Calculated properties

We ran r2SCAN meta-GGA on ordered Sc2Te2.5Se0.5 (C2, monoclinic) and found that its hole eff. mass (directional harmonic avg.) is 0.222 m0 and its E_mix (ref. Sc2Te3 and Sc2Se3, both R-3c) is 14.01 meV per atom.

When RbNbCl6 (R-3, rhombohedral) is calculated with TASK (remark: doubtful), the hole eff. mass (directional harmonic avg.) is 3.581 m0.

We ran DFT (PBEsol) on MgBeZnTe3 (P3m1, trigonal) and found that its hole eff. mass (directional harmonic avg.) is 0.285 m0, its isotropic shear modulus μ (Hill approximation) is 19.96 GPa, its Hill-averaged Young's modulus is 52.41 GPa, its elastic stiffness coefficient c11 is 75.73 GPa and its elastic stiffness coefficient c12 is 29.83 GPa.

When Cd4TeS2Se (Cm, monoclinic) is calculated with LAK (remark: doubtful), the hole eff. mass (directional harmonic avg.) is 0.369 m0.

We ran r2SCAN meta-GGA on Mg2AlGa3S4Se4 (P1, triclinic) (remark: doubtful) and found that its hole eff. mass (directional harmonic avg.) is 1.128 m0.

We ran DFT (PBEsol) on Sr3Nb2O8 (R-3m, rhombohedral) and found that its hole eff. mass (directional harmonic avg.) is 2.161 m0.

When ordered Zr0.5Ti0.5S2 (P2/m, monoclinic) is calculated with r²SCAN+D3(BJ), the hole eff. mass (directional harmonic avg.) is 0.645 m0.

When TlBO3 (R-3c, rhombohedral) is calculated with r2SCAN meta-GGA, the hole eff. mass (directional harmonic avg.) is 1.383 m0.

We ran r²SCAN+D3(BJ) on a two-dimensional structure of Nb2Mo2O11 (R-3m, rhombohedral) (1-layer) (remark: doubtful) and found that its hole eff. mass (directional harmonic avg.) is 1.543 m0.

We ran r2SCAN meta-GGA on Zn4SSe2Te (R3m, rhombohedral) and found that its hole eff. mass (directional harmonic avg.) is 0.301 m0.

When Mg2Ge2PSbAs2 (C2, monoclinic) is calculated with GLLB-SC, the hole eff. mass (directional harmonic avg.) is 0.219 m0.

When Li2AgAsSe4 (I-42m, tetragonal) is calculated with HSE06 hybrid DFT, the hole eff. mass (directional harmonic avg.) is 1.142 m0.

When ZnSnPSb (Cc) is calculated with DFT (PBEsol) (remark: doubtful: the gap is so narrow that the bands may be inverted), the hole eff. mass (directional harmonic avg.) is 0.089 m0.

We ran rev-vdW-DF2 on HfZrSn6S16 (Cm, monoclinic) (remark: doubtful) and found that its hole eff. mass (directional harmonic avg.) is 1.097 m0.

When a sheet of CoSeBr (C2/m) (4 layers) is calculated with rVV10, the hole eff. mass (directional harmonic avg.) is 2.026 m0.

When CsRb2MgBr5 (Immm) is calculated with DFT (PBEsol) (remark: doubtful), the hole eff. mass (directional harmonic avg.) is 1.954 m0.

When K3LaF6 (C2/m, monoclinic) is calculated with DFT (PBEsol) (remark: doubtful), the hole eff. mass (directional harmonic avg.) is 5.323 m0.

We ran DFT (PBEsol) on Hf2ZrS4Se2 (Cm, monoclinic) and found that its hole eff. mass (directional harmonic avg.) is 0.299 m0.

When InAl4N4Sb (I-4, tetragonal) is calculated with HSE06 hybrid DFT (remark: doubtful), the hole eff. mass (directional harmonic avg.) is 1.707 m0.

We ran DFT (PBEsol) on AgZnPS2O2 (C2, monoclinic) and found that its hole eff. mass (directional harmonic avg.) is 0.941 m0, its isotropic shear modulus μ (Hill approximation) is 16.54 GPa, its Hill-averaged Young's modulus is 44.14 GPa, its highest zone-center phonon frequency of the computed cell is 1003 cm⁻¹, its E_mix (ref. AgZnPO4 and AgZnPS4, both I-4) is 10.12 meV per atom and its Poisson's ratio (Hill) is 0.334.

We ran DFT (PBEsol) on YTaN2O (Pmc2_1, orthorhombic) and found that its hole eff. mass (directional harmonic avg.) is 0.892 m0, its isotropic shear modulus μ (Hill approximation) is 69.17 GPa, its Hill-averaged Young's modulus is 184.0 GPa, its highest zone-center phonon frequency of the computed cell is 876.6 cm⁻¹, its Poisson's ratio (Hill) is 0.330 and its polycrystalline longitudinal sound velocity is 5.792 km/s.

We ran DFT (PBEsol) on Ag2AlBO4 (I-4, tetragonal) (remark: doubtful) and found that its hole eff. mass (directional harmonic avg.) is 3.615 m0.

We ran r2SCAN meta-GGA on RbIn4I5 (I4/m, tetragonal) and found that its hole eff. mass (directional harmonic avg.) is 0.527 m0.

We ran vdW-DF2 on CsTiO6I (P312) (remark: doubtful) and found that its hole eff. mass (directional harmonic avg.) is 3.163 m0.

When Cs4HF2Br (Pmmm) is calculated with DFT-LDA, the hole eff. mass (directional harmonic avg.) is 0.916 m0 and the highest zone-center phonon frequency of the computed cell is 799.7 cm⁻¹.

We ran r²SCAN+D3(BJ) on a two-dimensional structure of WSSe (Pnnm, orthorhombic) (3 monolayers) and found that its hole eff. mass (directional harmonic avg.) is 0.848 m0.

When BaTiP2O8 (P-3, trigonal) is calculated with r2SCAN meta-GGA, the hole eff. mass (directional harmonic avg.) is 2.845 m0 and the median energy of optical excitations is 9.849 eV.

We ran DFT-LDA on a two-dimensional structure of ordered In0.5Ga0.5Se (P3m1, trigonal) (1-layer) and found that its hole eff. mass (directional harmonic avg.) is 3.115 m0.

When SrAuSbTe3 (P21/m) is calculated with DFT (PBEsol) (remark: doubtful), the hole eff. mass (directional harmonic avg.) is 0.333 m0.

We ran rVV10 on Hf5SSe8Te (Cm, monoclinic) and found that its hole eff. mass (directional harmonic avg.) is 0.274 m0, its isotropic shear modulus μ (Hill approximation) is 22.01 GPa, its Hill-averaged Young's modulus is 54.31 GPa and its Poisson's ratio (Hill) is 0.234.

We ran DFT-LDA on AlInGa6Te4Se4 (P1, triclinic) and found that its hole eff. mass (directional harmonic avg.) is 0.310 m0.

We ran r2SCAN meta-GGA on Ca4N2ClI (R-3m) and found that its hole eff. mass (directional harmonic avg.) is 0.787 m0.